Relaxed structures from a DFT study of these cases:
- N on O's site with added H near the interface of amorphous Al2O3 on amorphous InGaZn4O7
- N on O's site near the interface of amorphous Al2O3 on amorphous InGaZn4O7

They can include metastable forms and reference structures, such as a clean host or a free molecule. Learned potentials proposed many of the starting structures, and made any amorphous part.

A periodic cell (Al52Ga11HIn11NO154Zn44, charge +4), relaxed in r2SCAN:
274
Lattice="11 0 0 0 11 0 0 0 25.5228" pbc="T T T"
O 2.205 0.273 -0.002
Al 3.64 1.315 0.011
Zn 3.543 4.295 0.04
O 5.476 3.763 0.134
Zn 0.58 1.284 0.189
O 8.61 7.749 0.24
Al 10.705 4.526 0.332
Zn 2.363 6.872 0.264
Zn 10.568 7.856 0.448
Zn 5.122 8.644 0.426
Ga 6.67 0.471 0.513
O 7.032 9.703 0.618
In 7.618 5.834 0.694
O 3.217 8.772 0.776
Zn 8.65 2.295 1.376
O 3.001 5.548 1.421
O 6.044 7.212 1.479
O 3.949 1.86 1.674
O 10.449 1.535 1.829
O 7.787 3.97 2.034
O 6.911 1.34 2.117
O 10.855 4.425 2.131
O 0.836 7.591 2.128
In 5.746 3.155 2.199
In 7.753 8.459 2.198
Zn 4.456 6.523 2.34
Zn 1.331 5.693 2.508
O 8.69 6.587 2.624
Zn 2.331 8.863 2.563
Zn 10.653 10.885 2.786
Ga 3.066 0.941 3.003
O 1.674 10.671 3.017
O 9.529 9.346 3.092
Zn 0.36 2.748 3.169
O 4.917 4.85 3.203
Zn 10.477 7.656 3.54
In 8.981 4.768 3.61
O 3.793 7.917 3.594
O 6.974 9.653 3.73
O 2.188 2.382 3.849
O 4.409 0 3.851
Zn 6.386 0.667 3.884
O 5.545 2.512 4.339
Zn 5.188 9.103 4.305
O 1.938 5.443 4.396
In 3.48 3.873 4.519
Zn 5.908 5.679 4.633
O 10.241 3.365 4.716
Ga 8.679 10.031 4.737
O 10.323 0.194 4.83
O 0.986 8.454 4.875
Zn 2.596 7.252 5
Zn 1.147 10.422 5.003
O 9.964 6.362 5.056
O 7.629 4.923 5.283
O 6.527 7.344 5.335
O 7.693 0.464 5.485
Zn 4.273 0.55 5.704
In 0.389 4.849 5.739
Zn 9.477 1.617 5.938
O 4.682 4.737 5.935
Ga 8.24 6.824 5.905
In 6.486 3.211 6.134
O 8.987 8.722 6.051
O 2.447 0.127 6.274
O 4.998 9.685 6.255
In 10.915 8.074 6.614
O 1.779 3.575 6.7
Zn 5.264 7.816 6.736
O 3.252 7.568 6.794
O 5.376 1.453 6.982
Zn 1.611 1.656 6.979
Zn 6.577 10.776 6.975
O 8.328 2.634 7.189
O 0.519 6.197 7.431
Zn 3.108 9.531 7.364
O 10.809 1.396 7.616
Zn 4.507 5.256 7.762
O 8.643 6.796 7.76
O 1.071 9.21 7.945
O 5.849 3.888 8.185
O 5.577 6.78 8.337
Zn 2.202 6.936 8.285
Zn 4.527 2.338 8.471
Ga 1.853 3.856 8.538
Zn 9.854 2.784 8.595
O 6.908 9.813 8.603
Zn 0.239 10.817 8.643
Zn 10.064 5.724 8.839
Zn 7.271 2.772 8.854
O 2.657 2.217 8.961
O 3.015 5.172 9.014
Zn 7.135 5.825 8.955
In 8.57 8.576 8.964
O 4.199 9.627 9.182
O 0.224 4.064 9.376
O 8.481 4.545 9.397
Zn 5.698 8.339 9.469
O 9.587 10.254 9.69
O 5.787 1.773 9.935
O 10.308 7.224 10.127
O 2.445 7.495 10.108
Zn 5.524 10.839 10.121
O 8.694 2.164 10.182
O 7.357 7.439 10.3
O 1.239 0.086 10.378
In 2.676 9.547 10.606
Ga 8.448 0.413 10.664
Zn 3.315 5.434 10.981
In 2.312 1.776 11.124
Ga 0.887 7.255 11.066
Ga 8.368 3.849 11.188
Ga 5.403 2.807 11.391
O 3.694 3.461 11.432
Zn 0.256 4.414 11.377
Zn 10.736 10.089 11.399
O 6.997 10.589 11.381
O 3.868 0.137 11.49
O 6.564 4.222 11.475
Zn 8.768 7.101 11.63
O 9.506 5.167 11.847
O 4.971 7.63 11.796
O 0.562 2.639 12.024
N 4.829 6.432 11.977
O 1.099 8.841 11.988
O 1.518 5.771 12.081
O 9.509 0.356 12.248
O 9.315 8.713 12.569
O 8.445 2.823 12.925
Ga 10.085 1.947 12.994
Zn 6.374 5.506 12.957
Zn 7.979 10.016 12.975
O 5.596 1.814 13.12
Al 4.2 0.576 13.159
H 5.705 8.177 13.42
O 2.927 1.71 13.479
O 7.899 6.455 13.697
Zn 10.86 8.649 13.674
Zn 9.581 5.465 13.81
O 2.861 7.513 13.935
Zn 1.41 2.832 14.05
Zn 4.204 3.238 13.996
Al 1.803 6.039 13.997
Ga 7.095 2.561 14.142
O 2.742 4.473 14.236
O 4.15 10.167 14.213
O 0.109 6.818 14.263
O 10.691 4.042 14.363
O 6.144 4.171 14.395
O 5.849 8.124 14.386
O 10.974 1.462 14.468
Al 2.683 9.153 14.647
O 1.092 9.844 14.584
O 7.094 10.423 14.632
Al 7.47 7.402 15.154
Zn 4.251 7.204 15.285
Al 5.548 9.834 15.364
Al 0.243 0.116 15.486
O 7.709 1.821 15.729
O 1.688 5.87 15.937
O 9.648 10.43 15.9
Al 8.019 0.099 15.972
O 8.945 7.862 15.975
O 4.507 3.16 16.064
Al 10.766 3.825 16.092
Al 5.91 4.698 16.136
Al 0.157 6.728 16.078
O 1.466 3.155 16.237
Al 2.808 4.386 16.166
O 4.249 5.612 16.269
O 6.59 6.387 16.263
O 3.212 8.723 16.285
O 5.285 0.154 16.595
O 10.099 5.45 16.652
O 6.243 8.84 16.718
O 0.914 0.472 16.988
O 7.441 4.159 16.959
O 0.409 8.258 16.963
Al 9.778 9.013 16.984
Al 4.809 1.779 17.147
O 9.825 2.896 17.199
Al 7.983 2.502 17.488
Al 1.595 1.92 17.552
Al 8.636 5.285 17.652
Al 2.058 8.675 17.664
O 7.706 10.921 17.718
Al 3.621 6.041 17.941
Al 6.43 7.4 17.901
O 3.272 1.488 17.962
O 2.994 4.439 18.038
Al 6.067 10.194 18.039
O 6.166 2.364 18.164
O 2.511 7.207 18.532
O 5.165 6.346 18.629
O 7.823 6.538 18.586
O 9.516 9.395 18.682
O 2.273 9.977 18.799
O 8.789 1.83 19.032
O 1.055 2.808 18.969
Al 10.197 2.993 19.126
O 5.948 8.736 19.105
O 9.194 4.499 19.164
Al 8.96 0.081 19.262
Al 3.364 0.287 19.271
O 5.133 0.113 19.351
Al 2.477 3.983 19.7
Al 5.813 3.005 19.758
O 1.129 5.276 20.017
O 0.743 8.356 20.116
Al 10.013 8.437 20.077
O 4.01 2.982 20.169
O 6.545 4.575 20.158
Al 8.22 5.554 20.229
O 10.688 0.221 20.252
Al 5.29 5.788 20.31
Al 1.987 6.955 20.306
Al 1.192 10.093 20.401
O 9.382 6.915 20.504
O 3.592 5.491 20.615
Al 5.049 8.546 20.622
O 7.778 10.724 20.558
O 2.466 0.345 20.784
Al 6.147 0.256 20.932
O 10.496 3.011 20.961
O 3.314 8.251 20.955
O 6.016 1.993 21.18
O 5.911 7.103 21.278
Al 0.48 4.41 21.401
O 9.528 9.123 21.649
Al 10.754 1.402 21.667
O 5.304 9.897 21.683
Al 4.4 2.529 21.894
O 2.116 3.769 21.931
O 8.355 5.525 22.076
O 1.821 6.591 22.117
Al 9.034 7.268 22.23
Al 8.438 10.43 22.243
O 0.969 10.003 22.348
O 9.243 1.084 22.51
Al 3.26 5.285 22.498
Al 2.371 0.254 22.573
Al 2.966 8.021 22.739
O 4.009 1.06 22.767
O 4.731 4.045 22.795
O 1.098 1.567 22.899
O 6.853 0.255 22.982
O 10.762 4.801 22.975
O 7.653 7.891 23.084
O 4.205 6.776 23.158
Al 5.983 7.189 23.176
O 10.443 7.46 23.312
O 7.551 3.34 23.41
Al 8.946 4.542 23.374
Al 10.648 9.271 23.4
Al 5.083 10.486 23.415
Al 7.907 1.617 23.537
O 3.267 9.787 23.489
Al 1.631 3.206 23.715
Al 0.809 6.313 23.66
O 9.001 9.917 23.911
Al 6.043 4.176 24.021
O 2.271 5.019 24.053
O 5.761 8.827 24.137
O 1.935 7.819 24.211
O 6.519 5.838 24.288
Al 7.752 8.864 24.607
O 3.022 2.672 24.683
Al 2.14 9.526 25.014
O 5.069 0.358 25.099
O 0.399 3.104 25.075
O 9.088 4.707 25.146
O 0.326 9.506 25.107
O 8.038 1.432 25.263
O 0.392 6.094 25.449

A periodic cell (Al52Ga11HIn11NO154Zn44, charge +4, net moment 2 μB), relaxed in r2SCAN:
274
Lattice="11 0 0 0 11 0 0 0 25.5228" pbc="T T T"
O 2.207 0.261 0.025
Al 3.638 1.305 0.018
O 5.47 3.731 0.131
Zn 3.549 4.266 0.06
Zn 0.575 1.27 0.188
Zn 2.455 6.812 0.155
Al 10.706 4.532 0.319
O 8.624 7.772 0.275
Zn 5.133 8.664 0.442
Ga 6.67 0.475 0.51
Zn 10.59 7.857 0.464
O 7.036 9.708 0.648
In 7.623 5.86 0.69
O 3.222 8.748 0.775
Zn 8.656 2.279 1.371
O 3.012 5.556 1.415
O 6.056 7.229 1.503
O 3.955 1.845 1.68
O 10.451 1.522 1.839
O 7.789 3.965 1.999
O 6.914 1.34 2.115
O 10.863 4.426 2.12
In 5.749 3.159 2.196
O 0.809 7.61 2.161
In 7.759 8.473 2.247
Zn 4.452 6.548 2.341
Zn 1.336 5.724 2.479
O 8.696 6.586 2.641
Zn 2.331 8.852 2.557
Zn 10.642 10.888 2.834
Ga 3.063 0.93 3.002
O 1.674 10.657 3.04
Zn 0.383 2.745 3.158
O 4.919 4.869 3.189
O 9.513 9.348 3.212
In 9.016 4.742 3.539
Zn 10.483 7.665 3.58
O 3.803 7.931 3.622
O 2.196 2.38 3.84
O 6.979 9.632 3.811
Zn 6.378 0.667 3.868
O 4.406 10.989 3.866
O 5.506 2.527 4.313
O 1.944 5.456 4.378
Zn 5.181 9.122 4.355
In 3.49 3.87 4.513
Zn 5.882 5.718 4.614
O 10.261 3.399 4.698
O 10.342 0.233 4.85
Ga 8.687 10.072 4.844
O 0.983 8.451 4.928
Zn 2.606 7.254 5.029
Zn 1.147 10.421 5.033
O 9.95 6.422 5.112
O 7.625 4.859 5.196
O 7.69 0.565 5.43
O 6.59 7.309 5.418
Zn 4.238 0.559 5.702
In 0.417 4.857 5.732
Zn 9.503 1.674 5.934
O 4.688 4.767 5.92
Ga 8.221 6.566 5.916
In 6.464 3.223 6.113
O 2.45 0.096 6.314
O 5.091 9.731 6.331
O 9.033 8.97 6.377
O 1.786 3.558 6.682
In 10.926 8.055 6.67
O 3.317 7.551 6.806
Zn 5.322 7.858 6.806
O 5.282 1.553 6.943
Zn 6.586 0.019 6.976
Zn 1.636 1.635 7.057
O 8.32 2.664 7.161
O 0.561 6.173 7.433
Zn 3.162 9.509 7.388
O 10.81 1.35 7.614
O 8.645 6.726 7.715
Zn 4.511 5.297 7.75
O 1.186 9.125 8.003
O 5.869 3.93 8.166
Zn 2.218 6.981 8.324
O 5.593 6.796 8.389
Zn 4.51 2.424 8.489
Ga 1.836 3.881 8.516
In 8.376 8.744 8.541
Zn 9.855 2.712 8.624
Zn 0.249 10.743 8.616
O 7.155 10.474 8.71
Zn 7.261 2.777 8.842
Zn 10.082 5.694 8.842
O 2.637 2.232 8.944
Zn 7.176 5.83 8.949
O 3.022 5.169 9.008
O 4.296 9.526 9.237
O 0.213 4.026 9.368
O 8.487 4.519 9.41
O 9.63 10.074 9.597
Zn 5.587 8.132 9.803
O 5.733 1.798 9.924
O 8.643 2.071 10.128
O 10.479 7.088 10.144
O 7.47 7.581 10.114
Zn 5.506 10.85 10.096
O 2.577 7.452 10.175
O 1.234 0.065 10.336
Ga 8.307 0.233 10.372
In 2.675 9.553 10.596
Zn 3.271 5.353 11.005
In 2.274 1.765 11.1
Ga 0.999 7.213 11.114
Ga 8.37 3.771 11.18
Zn 10.669 9.965 11.307
Ga 5.388 2.788 11.409
O 3.678 3.452 11.43
Zn 0.195 4.423 11.38
Zn 8.898 7.162 11.41
O 6.93 10.525 11.381
O 3.827 0.161 11.477
O 6.574 4.18 11.47
O 9.441 5.16 11.847
O 4.963 7.631 11.772
O 0.517 2.622 11.976
N 4.857 6.406 11.983
O 1.115 8.838 11.968
O 9.44 0.271 12.059
O 1.537 5.708 12.116
O 9.317 8.669 12.548
Ga 10.052 1.789 12.844
O 8.46 2.771 12.908
Zn 6.526 5.457 12.92
Zn 7.981 10.019 12.914
O 5.569 1.807 13.126
Al 4.159 0.58 13.153
O 2.886 1.72 13.476
H 5.66 8.187 13.457
Zn 10.859 8.662 13.653
Zn 9.582 5.514 13.792
O 7.885 6.473 13.757
O 2.809 7.515 13.942
Zn 1.342 2.844 14.013
Zn 4.187 3.225 14.009
Al 1.777 6.013 14.024
Ga 7.101 2.543 14.127
O 4.132 10.173 14.208
O 2.747 4.471 14.257
O 0.106 6.845 14.274
O 10.897 1.457 14.393
O 10.773 4.149 14.375
O 6.152 4.162 14.378
O 5.803 8.114 14.414
Al 2.662 9.16 14.644
O 1.078 9.865 14.562
O 7.1 10.386 14.619
Al 7.45 7.428 15.193
Zn 4.201 7.187 15.261
Al 0.221 0.141 15.448
Al 5.537 9.828 15.356
O 7.693 1.808 15.724
O 9.644 10.44 15.899
Al 8.007 0.085 15.96
O 1.68 5.874 15.961
O 8.937 7.872 16.006
O 4.519 3.16 16.066
Al 10.778 3.866 16.094
Al 5.916 4.697 16.122
Al 0.146 6.744 16.084
O 1.464 3.155 16.233
Al 2.806 4.382 16.162
O 4.253 5.613 16.265
O 6.598 6.381 16.295
O 3.204 8.733 16.283
O 5.286 0.148 16.591
O 10.092 5.472 16.676
O 6.248 8.835 16.719
O 0.913 0.485 16.944
O 7.439 4.152 16.955
O 0.409 8.273 16.967
Al 9.782 9.03 16.987
Al 4.815 1.776 17.144
O 9.83 2.912 17.181
Al 1.594 1.92 17.535
Al 7.99 2.5 17.473
Al 8.619 5.292 17.652
Al 2.054 8.681 17.66
O 7.706 10.914 17.715
Al 3.616 6.05 17.927
Al 6.424 7.395 17.911
O 3.272 1.489 17.956
O 2.999 4.443 18.034
Al 6.068 10.189 18.033
O 6.168 2.356 18.169
O 2.508 7.213 18.534
O 5.148 6.358 18.644
O 7.809 6.532 18.612
O 9.52 9.398 18.69
O 2.255 9.986 18.795
O 8.803 1.826 19.013
O 1.058 2.804 18.962
Al 10.199 2.998 19.114
O 5.951 8.738 19.111
O 9.185 4.495 19.163
O 5.125 0.107 19.347
Al 8.956 0.079 19.256
Al 3.356 0.289 19.266
Al 2.473 3.978 19.68
Al 5.805 3.007 19.755
O 1.135 5.267 20.018
O 0.741 8.353 20.127
Al 10.011 8.432 20.08
O 3.998 2.983 20.171
O 6.533 4.574 20.165
Al 8.217 5.551 20.23
O 10.688 0.219 20.26
Al 5.284 5.792 20.318
Al 1.988 6.952 20.305
Al 1.188 10.091 20.4
O 9.391 6.906 20.514
O 3.588 5.493 20.633
Al 5.048 8.548 20.625
O 7.775 10.735 20.558
O 2.467 0.34 20.786
Al 6.138 0.258 20.921
O 10.501 3.012 20.956
O 3.312 8.254 20.955
O 6.005 1.993 21.179
O 5.903 7.106 21.296
Al 0.484 4.408 21.404
Al 10.751 1.403 21.664
O 9.511 9.119 21.651
O 5.304 9.9 21.686
Al 4.391 2.532 21.895
O 2.111 3.769 21.962
O 8.34 5.528 22.08
O 1.814 6.589 22.12
Al 9.025 7.271 22.234
Al 8.434 10.437 22.243
O 0.969 9.994 22.352
O 9.24 1.089 22.51
Al 3.256 5.287 22.506
Al 2.369 0.251 22.573
Al 2.956 8.031 22.733
O 4.002 1.065 22.776
O 4.725 4.044 22.805
O 1.093 1.559 22.905
O 6.85 0.26 22.988
O 10.758 4.806 22.976
O 7.654 7.875 23.118
O 4.192 6.789 23.18
Al 5.976 7.195 23.192
O 10.431 7.465 23.32
O 7.55 3.344 23.417
Al 8.942 4.546 23.371
Al 10.644 9.273 23.408
Al 5.085 10.49 23.415
Al 7.904 1.621 23.536
O 3.267 9.791 23.496
Al 1.626 3.198 23.721
Al 0.791 6.32 23.655
O 8.997 9.922 23.913
Al 6.04 4.173 24.027
O 2.278 5.03 24.074
O 1.918 7.833 24.2
O 5.767 8.837 24.151
O 6.495 5.839 24.312
Al 7.759 8.869 24.626
O 3.004 2.661 24.7
Al 2.139 9.521 25.024
O 5.068 0.352 25.103
O 0.385 3.097 25.074
O 9.089 4.733 25.139
O 0.323 9.515 25.116
O 8.042 1.427 25.261
O 0.405 6.099 25.455

A periodic cell (Al52Ga11HIn11NO154Zn44, charge +2), relaxed in r2SCAN:
274
Lattice="11 0 0 0 11 0 0 0 25.5228" pbc="T T T"
O 2.194 0.31 0.047
Al 3.632 1.347 0.064
O 5.507 3.831 0.149
Zn 3.581 4.368 0.058
Zn 0.57 1.327 0.194
O 8.599 7.79 0.208
Al 10.69 4.586 0.346
Zn 2.35 6.895 0.251
Zn 5.116 8.666 0.385
Ga 6.668 0.512 0.507
Zn 10.561 7.91 0.454
O 7.021 9.742 0.597
In 7.598 5.862 0.662
O 3.223 8.811 0.783
Zn 8.661 2.29 1.422
O 3.012 5.609 1.441
O 6.039 7.238 1.453
O 3.994 1.838 1.73
O 10.465 1.545 1.855
O 7.807 3.989 2.031
O 6.916 1.354 2.126
O 10.868 4.471 2.143
O 0.858 7.618 2.129
In 5.763 3.193 2.222
In 7.767 8.488 2.156
Zn 4.473 6.564 2.368
Zn 1.36 5.728 2.547
O 8.693 6.614 2.599
Zn 2.381 8.857 2.597
Zn 10.73 10.896 2.822
O 9.56 9.366 3.045
Ga 3.111 0.932 3.074
O 1.724 10.656 3.086
Zn 0.38 2.775 3.166
O 4.904 4.886 3.238
Zn 10.493 7.672 3.544
In 8.984 4.803 3.609
O 3.827 7.931 3.661
O 6.998 9.625 3.717
Zn 6.356 0.671 3.885
O 2.197 2.387 3.854
O 4.432 10.984 3.946
O 5.56 2.556 4.322
O 1.96 5.445 4.429
Zn 5.296 9.018 4.451
In 3.49 3.855 4.564
O 10.233 3.363 4.702
Zn 5.835 5.723 4.703
Ga 8.698 10.027 4.689
O 10.374 0.152 4.846
O 0.98 8.394 4.898
O 9.96 6.345 5.055
Zn 2.631 7.261 5.077
Zn 1.175 10.347 5.085
O 7.607 4.974 5.264
O 7.745 0.503 5.381
O 6.43 7.359 5.465
In 0.398 4.813 5.746
Zn 4.272 0.421 5.829
Zn 9.509 1.592 5.924
Ga 8.191 6.831 5.899
O 4.678 4.715 5.998
O 8.953 8.691 5.981
In 6.497 3.238 6.128
O 2.46 0.023 6.393
O 5.207 9.717 6.358
In 10.846 7.983 6.615
O 1.793 3.52 6.683
O 3.285 7.567 6.874
O 5.389 1.503 6.951
Zn 5.282 7.924 7.02
Zn 6.725 10.926 6.969
Zn 1.624 1.592 7.057
O 8.306 2.578 7.148
O 0.509 6.121 7.446
O 10.802 1.314 7.634
Zn 3.013 9.467 7.62
Zn 4.527 5.241 7.834
O 8.627 6.794 7.75
O 1.021 9.094 7.896
O 5.915 3.883 8.221
Zn 2.175 6.873 8.323
Zn 4.543 2.33 8.479
Ga 1.874 3.825 8.529
O 5.591 6.747 8.491
Zn 9.83 2.729 8.582
O 7.247 10.302 8.696
Zn 0.275 10.708 8.655
Zn 7.231 2.604 8.84
O 2.663 2.155 8.898
Zn 10.075 5.667 8.9
Zn 7.166 5.685 8.957
In 8.409 8.527 8.979
O 3.044 5.096 9.078
O 4.24 9.444 9.283
O 0.244 3.965 9.352
O 8.548 4.423 9.352
O 9.679 10.03 9.661
O 5.711 1.621 9.913
Zn 5.606 10.634 9.983
O 8.65 2.002 10.114
O 2.41 7.404 10.13
Zn 5.476 7.776 10.132
O 10.319 7.112 10.19
O 7.427 7.281 10.347
O 1.367 10.862 10.322
Ga 8.37 0.185 10.42
In 2.879 9.316 10.931
In 2.333 1.599 11.013
Zn 3.361 5.336 11.136
Ga 0.89 7.138 11.125
Ga 8.389 3.68 11.154
Zn 10.769 9.95 11.332
O 6.98 10.427 11.35
Ga 5.398 2.587 11.44
O 6.59 3.988 11.431
Zn 0.285 4.246 11.358
O 3.68 3.261 11.487
O 3.788 0.092 11.692
Zn 8.853 7.021 11.697
O 9.529 4.987 11.802
O 4.741 7.845 11.89
O 0.624 2.457 11.973
O 1.095 8.739 12.034
O 9.485 0.226 12.063
O 1.441 5.628 12.097
N 4.699 6.348 12.192
O 9.312 8.657 12.634
Zn 6.391 5.508 12.703
Ga 10.114 1.721 12.853
O 8.552 2.746 12.956
Zn 7.975 9.984 12.953
O 5.629 1.681 13.17
H 5.796 8.173 13.338
Al 4.153 0.463 13.369
O 7.941 6.288 13.612
Zn 10.919 8.666 13.686
Zn 9.549 5.233 13.764
O 3.035 1.661 13.881
Zn 4.24 3.211 14.003
Al 1.436 5.785 14.047
Ga 7.121 2.533 14.113
Zn 1.424 2.674 14.115
Zn 4.123 6.35 14.063
O 2.493 7.343 14.068
O 2.822 4.547 14.249
O 10.903 6.809 14.215
O 6.153 4.146 14.304
O 0.081 4.222 14.309
O 6.072 8.156 14.288
O 10.963 1.355 14.382
O 4.093 9.972 14.366
O 7.106 10.515 14.602
O 1.151 9.744 14.753
Al 2.69 8.867 14.902
Al 7.555 7.326 15.012
Al 5.63 9.737 15.304
Al 0.264 0.088 15.505
O 7.786 1.876 15.729
O 8.989 7.932 15.884
O 9.632 10.491 15.92
Al 8 0.154 15.968
Al 5.898 4.762 16.041
O 1.316 5.692 16.027
O 4.306 5.788 15.955
Al 10.851 6.867 16.005
O 4.578 3.267 16.123
Al 0.045 4.165 16.14
Al 2.946 4.409 16.139
O 1.629 3.147 16.178
O 6.825 6.366 16.284
O 5.315 0.184 16.541
O 9.826 5.54 16.483
O 3.096 8.344 16.555
O 6.245 8.879 16.726
O 7.353 4.138 16.933
O 0.87 0.522 17.015
O 0.277 8.272 17.038
Al 9.69 9.091 16.997
Al 4.861 1.812 17.134
O 10.018 3.087 17.114
Al 8.09 2.6 17.42
Al 1.613 1.965 17.492
Al 8.415 5.412 17.526
Al 3.541 6.557 17.481
O 7.705 10.933 17.716
Al 1.862 8.666 17.831
O 3.288 1.526 17.917
O 3.086 4.799 17.883
Al 6.41 7.496 17.863
Al 6.047 10.251 18.004
O 6.203 2.342 18.199
O 5.034 6.547 18.457
O 7.749 6.632 18.628
O 2.401 7.225 18.638
O 9.483 9.455 18.703
O 2.202 10.055 18.822
O 8.929 1.882 18.88
O 1.147 2.981 18.86
Al 10.264 3.144 19.003
O 9.113 4.565 19.047
O 5.971 8.833 19.119
Al 8.955 0.154 19.225
Al 3.32 0.352 19.248
O 5.08 0.152 19.327
Al 2.527 4.209 19.449
Al 5.76 3.107 19.708
O 3.949 3.136 20.068
O 6.463 4.698 20.066
O 1.148 5.298 20.052
Al 5.209 5.936 20.124
O 0.729 8.422 20.142
Al 10.001 8.495 20.075
Al 8.198 5.615 20.168
O 10.676 0.264 20.271
Al 2.017 6.974 20.349
Al 1.174 10.156 20.428
O 9.382 6.963 20.481
O 7.767 10.888 20.546
O 3.571 5.602 20.636
Al 5.037 8.656 20.612
O 2.444 0.432 20.788
Al 6.103 0.372 20.869
O 10.554 3.05 20.872
O 3.303 8.355 20.988
O 5.895 2.093 21.145
O 5.855 7.171 21.225
Al 0.586 4.367 21.412
Al 10.746 1.465 21.646
O 9.486 9.185 21.636
O 5.303 10.011 21.673
Al 4.24 2.659 21.833
O 8.361 5.552 22.036
O 2.203 3.768 22.055
O 1.827 6.641 22.147
Al 9.024 7.302 22.199
Al 8.42 10.524 22.218
O 0.957 10.062 22.364
O 9.244 1.168 22.516
Al 3.288 5.352 22.52
Al 2.352 0.33 22.581
O 3.957 1.173 22.771
O 4.716 4.105 22.811
Al 2.964 8.096 22.756
O 1.063 1.626 22.93
O 6.848 0.347 22.996
O 10.796 4.808 22.956
Al 5.972 7.232 23.123
O 7.644 7.913 23.058
O 4.199 6.854 23.183
Al 8.963 4.586 23.343
O 10.432 7.505 23.286
O 7.559 3.393 23.408
Al 10.623 9.322 23.391
Al 5.078 10.59 23.397
O 3.26 9.868 23.506
Al 7.913 1.678 23.559
Al 0.801 6.362 23.654
Al 1.641 3.263 23.78
O 8.974 9.972 23.888
Al 6.042 4.218 24.001
O 2.29 5.103 24.108
O 5.767 8.894 24.103
O 1.921 7.889 24.221
O 6.506 5.886 24.257
Al 7.727 8.906 24.57
O 2.998 2.727 24.79
Al 2.129 9.576 25.031
O 5.064 0.426 25.094
O 0.383 3.157 25.109
O 9.09 4.77 25.119
O 0.303 9.562 25.107
O 8.048 1.481 25.282
O 0.369 6.152 25.441
